Computed values

When RuF(ads) → Ru(ads) + F(ads) on B-covered Ru(0001) (23.6 B atoms/nm²) (1.02 nm² cell) is calculated with rev-vdW-DF2 (remark: this method puts whole depositions too far uphill; the surface itself rearranges; the layer rearranges into a lower form than its reference; the layer has a lower arrangement that the search missed; the search may have missed a lower arrangement of the layer), the reaction energy at infinite separation of the adsorbed species is -0.56 eV.

We ran optB88-vdW//r2SCAN+rVV10 on the reaction O-H* + HfCl4 → O-HfCl3* + HCl at a full inhibitor layer of 3-hexyne (bound by hexyne + H* → C6H11*; 2.7 per nm²) on amorphous MoO3 with 4.1 OH per nm² (a model of molybdenum's native oxide) (1.46 nm² cell) (remark: not checked against measurements; one patch of a glass that a learned potential made) and found that its overall reaction energy, separated reactants to separated products is 0.41 eV.